Computed values

With r2SCAN+D4, we obtain for P2Te4O13 (space group P21/c) a formation energy of -1.6 eV per atom. When Te8O10(PO4)4 (phase not stated) is measured, the formation enthalpy is -5844 kJ/mol (298 K).
With r2SCAN, we obtain for AcIr (space group Pnma) a total magnetic moment per atom of 0.0 μB/atom.
Calculations on CaMgPd (space group P4/nmm) with PBEsol yield a mean atomic volume of 22 Å³/atom.
Calculations on CaTeI (space group P2$_1$/c, monoclinic) with r2SCAN+rVV10 yield a formation energy of -1.5 eV per atom.
With HSE06, we obtain for BaSn$_2$Te$_2$S (space group Pm, monoclinic) a theoretical bandgap energy of 0.8 eV.
With r2SCAN, of the electrons alone, at long wavelengths, we obtain for CaB$_2$O$_4$ (space group Pbcn, orthorhombic) a RI of 1.651 and a linear birefringence of 0.129.
With r2SCAN, we obtain for Fe4ZnB4 (space group Immm, #71) an orientationally averaged coefficient of linear thermal expansion α$_L$ at 300 K from fully quasiharmonic r²SCAN calculations of 9.0 ppm/K and a proportion of the positive part of the thermal expansion coefficient α at 300 K cancelled by phonons with Grüneisen parameter γ < 0, from the r2SCAN functional of 0.0 %.
With r2SCAN, we obtain for YZnAsO (space group P4/nmm, tetragonal) a mean atomic volume of 17 Å³/atom.